{"formula": "zinc blende GaN with Mg on 8.33% of the cation sites and O on 8.33% of the anion sites", "case": "stress-free, one quasi-random Ga44Mg4N44O4 cell", "xc": "r²SCAN+rVV10", "average effective coordination number of Ga": 4.0, "average bond distance of Ga to its bonded neighbors [Å]": 1.942, "average effective coordination number of Mg": 4.0, "average bond distance of Mg to its bonded neighbors [Å]": 2.020, "average effective coordination number of O": 4.0, "average bond distance of O to its bonded neighbors [Å]": 1.991}
{"formula": "wurtzite GaN with In on 8.33% of the cation sites", "case": "(0001) film at -2% biaxial strain, one quasi-random Ga44In4N48 cell", "xc": "r²SCAN+rVV10", "average effective coordination number of Ga": 4.0, "average bond distance of Ga to its bonded neighbors [Å]": 1.929, "average effective coordination number of In": 4.0, "average bond distance of In to its bonded neighbors [Å]": 2.094, "average effective coordination number of N": 3.9, "average bond distance of N to its bonded neighbors [Å]": 1.937}
{"formula": "B-doped layered hexagonal Ga₀.₇₅Sc₀.₂₅N (8.33% of cation sites, layers held flat)", "case": "zero stress, one Ga₃₂Sc₁₂B₄N₄₈ special quasirandom structure (SQS)", "xc": "r²SCAN+rVV10", "average effective coordination number of Ga": 3.6, "average bond distance of Ga to its bonded neighbors [Å]": 1.953, "average effective coordination number of B": 2.7, "average bond distance of B to its bonded neighbors [Å]": 1.474, "average effective coordination number of Sc": 4.3, "average bond distance of Sc to its bonded neighbors [Å]": 2.106}
{"formula": "wurtzite GaN with Lu on 25% of the cation sites", "case": "stress-free, one quasi-random Ga36Lu12N48 cell", "xc": "r²SCAN+rVV10", "average effective coordination number of Ga": 4.0, "average bond distance of Ga to its bonded neighbors [Å]": 1.962, "average effective coordination number of Lu": 4.0, "average bond distance of Lu to its bonded neighbors [Å]": 2.166, "average effective coordination number of N": 3.8, "average bond distance of N to its bonded neighbors [Å]": 1.993}